{"formula": "trigonal Al4V8CN3", "sg": "P-3m1", "xc": "PBEsol+SOC", "density of states within about 0.4 eV of the Fermi energy [states/eV per atom]": 0.664}
{"formula": "cubic Mn4MoTi", "sg": "F-43m", "case": "neutral Ti-site vacancy, supercell size: 24 atoms", "xc": "HISS", "density of states within about 0.4 eV of the Fermi energy [states/eV per atom]": 0.727}
{"formula": "monoclinic W3TaS3Se5", "sg": "Cm", "xc": "HSE", "density of states within about 0.4 eV of the Fermi energy [states/eV per atom]": 0.231}
{"formula": "LaIr2O6", "sg": "P-31m", "xc": "GGA-PBEsol", "density of states within about 0.4 eV of the Fermi energy [states/eV per atom]": 0.627, "spin polarization P close to the Fermi level [%]": -13.58, "maximum site-projected spin moment [Bohr magnetons]": 0.664}
{"formula": "cubic Fe3Ge", "sg": "Fm-3m", "case": "Ag substitutional on Fe (next to 4 Fe and 4 Ge), dopant: Ag, 8.33%", "xc": "GGA-PBEsol", "density of states within about 0.4 eV of the Fermi energy [states/eV per atom]": 0.831, "spin polarization P close to the Fermi level [%]": -6.50, "net μ_spin per cell [Bohr magnetons]": 19.91, "maximum site-projected spin moment [Bohr magnetons]": 2.547}
{"formula": "orthorhombic Al3Sr2", "sg": "Cmcm", "xc": "SG4", "density of states within about 0.4 eV of the Fermi energy [states/eV per atom]": 0.593}
{"formula": "Cs2UI6", "sg": "Fm-3m", "xc": "r²SCAN", "remark": "doubtful", "density of states within about 0.4 eV of the Fermi energy [states/eV per atom]": 0.445, "spin polarization P close to the Fermi level [%]": 100}
{"formula": "Ta2NbMo2S10", "sg": "Cm", "xc": "BEEF-vdW", "density of states within about 0.4 eV of the Fermi energy [states/eV per atom]": 0.421}
{"formula": "hexagonal Pt4SrB", "sg": "P6/mmm", "case": "Ir substitutional on Pt (6-fold site), 1 in every 24 substituted", "xc": "rMS-RPBEl", "density of states within about 0.4 eV of the Fermi energy [states/eV per atom]": 0.566}
{"formula": "full-Heusler AlCo2Mn", "case": "Cu substitutional on Co, dopant: Cu, 25%", "xc": "HSE", "density of states within about 0.4 eV of the Fermi energy [states/eV per atom]": 0.375, "spin polarization P close to the Fermi level [%]": -27.21, "net μ_spin per cell [Bohr magnetons]": 11.5, "maximum site-projected spin moment [Bohr magnetons]": 3.845}
{"formula": "Y3Ag3Ga8", "sg": "C2/m", "case": "Ti substituting for Y (17-fold site), 1 in 6", "xc": "DFT-LDA", "density of states within about 0.4 eV of the Fermi energy [states/eV per atom]": 0.397, "net μ_spin per cell [Bohr magnetons]": 0.000, "maximum site-projected spin moment [Bohr magnetons]": 0.000}
{"formula": "monoclinic Al3GaW3Ge2", "sg": "C2", "case": "neutral C interstitial, supercell size: 27 atoms", "xc": "HSE", "density of states within about 0.4 eV of the Fermi energy [states/eV per atom]": 0.298}
{"formula": "TiAg3Zn12", "sg": "P4/mmm", "case": "neutral Ti-on-Zn antisite (site 5 of 5), 32-atom cell", "xc": "r²SCAN+SOC", "density of states within about 0.4 eV of the Fermi energy [states/eV per atom]": 0.373}
{"formula": "rhombohedral GaFeV3Se8", "sg": "R3m", "xc": "GGA-PBEsol", "density of states within about 0.4 eV of the Fermi energy [states/eV per atom]": 0.474, "spin polarization P close to the Fermi level [%]": -16.18, "maximum site-projected spin moment [Bohr magnetons]": 1.070}
{"formula": "tetragonal CuNi6Ir", "sg": "P4/mmm", "xc": "GGA-PBEsol", "density of states within about 0.4 eV of the Fermi energy [states/eV per atom]": 1.515, "spin polarization P close to the Fermi level [%]": -18.84, "maximum site-projected spin moment [Bohr magnetons]": 0.425}
{"formula": "tetragonal Ga2AgSe4", "sg": "P-42m", "case": "Li substitutional on Ag, 1 in every 4 substituted", "xc": "HSE", "density of states within about 0.4 eV of the Fermi energy [states/eV per atom]": 0.370}
{"formula": "tetragonal Al2Co2Ti", "sg": "I4/mmm", "case": "Nb substitutional on Ti, 1 in every 5 substituted", "xc": "r²SCAN", "density of states within about 0.4 eV of the Fermi energy [states/eV per atom]": 0.745, "spin polarization P close to the Fermi level [%]": -41.93, "net μ_spin per cell [Bohr magnetons]": 16.74, "maximum site-projected spin moment [Bohr magnetons]": 1.621}
{"formula": "hexagonal Zn3Cu13", "sg": "P-6m2", "case": "Ga substitutional on Zn (site 1 of 2), 1 in every 9 substituted", "xc": "HSEsol", "density of states within about 0.4 eV of the Fermi energy [states/eV per atom]": 0.219}
{"formula": "Au7Ag5", "sg": "C2/m", "xc": "DFT-LDA", "density of states within about 0.4 eV of the Fermi energy [states/eV per atom]": 0.262}
{"formula": "trigonal TiHf5C6", "sg": "P-3m1", "case": "neutral C-site vacancy (site 2 of 3), supercell size: 36 atoms", "xc": "HSE", "density of states within about 0.4 eV of the Fermi energy [states/eV per atom]": 0.110}
{"formula": "Ta2Ti6Si5Ge3", "sg": "Pm", "xc": "OFR2", "density of states within about 0.4 eV of the Fermi energy [states/eV per atom]": 0.574}
{"formula": "Mg8Pd2Sn3", "sg": "Cmmm", "case": "neutral Mg vacancy (9-fold site), 26-atom cell", "xc": "HSE", "density of states within about 0.4 eV of the Fermi energy [states/eV per atom]": 0.299}
{"formula": "tetragonal Cr4Mo5", "sg": "I4/mmm", "case": "neutral Cr-site vacancy, supercell size: 27 atoms", "xc": "r²SCAN", "remark": "doubtful", "density of states within about 0.4 eV of the Fermi energy [states/eV per atom]": 0.734}
{"formula": "monoclinic Pd8Pt4Ba", "sg": "C2/m", "xc": "r²SCAN", "density of states within about 0.4 eV of the Fermi energy [states/eV per atom]": 1.141}
{"formula": "tetragonal ZnNi2Co", "sg": "I4/mmm", "xc": "GGA-PBEsol", "density of states within about 0.4 eV of the Fermi energy [states/eV per atom]": 1.112, "spin polarization P close to the Fermi level [%]": -57.43, "maximum site-projected spin moment [Bohr magnetons]": 1.525}
{"formula": "Pd2Sn4Sb", "sg": "R-3m", "xc": "DFT-LDA", "density of states within about 0.4 eV of the Fermi energy [states/eV per atom]": 0.455}
{"formula": "Ba3SrAg4As2Sb2", "sg": "Cm", "xc": "r²SCAN", "density of states within about 0.4 eV of the Fermi energy [states/eV per atom]": 0.058, "excess enthalpy over a mechanical mixture of P-6m2 Ba2Ag2AsSb and P-6m2 Sr2Ag2AsSb [meV per atom]": 3.861}
{"formula": "hexagonal InZnLa", "sg": "P6_3mc", "case": "Sn substitutional on In, 1 in every 8 substituted", "xc": "vdW-DF2", "density of states within about 0.4 eV of the Fermi energy [states/eV per atom]": 0.462}
{"formula": "Sr3CaAl8", "sg": "P3m1", "xc": "TASK", "density of states within about 0.4 eV of the Fermi energy [states/eV per atom]": 0.403}
{"formula": "WRh3", "sg": "P63/mmc", "case": "As substituting for Rh, 1 in 18", "xc": "GGA-PBEsol", "density of states within about 0.4 eV of the Fermi energy [states/eV per atom]": 0.769}
{"formula": "Ca2Pd3AuSi4", "sg": "P-4m2", "xc": "HISS", "density of states within about 0.4 eV of the Fermi energy [states/eV per atom]": 0.360}
{"formula": "orthorhombic Al10CuPtW4", "sg": "Fmmm", "xc": "BEEF-vdW", "density of states within about 0.4 eV of the Fermi energy [states/eV per atom]": 0.358}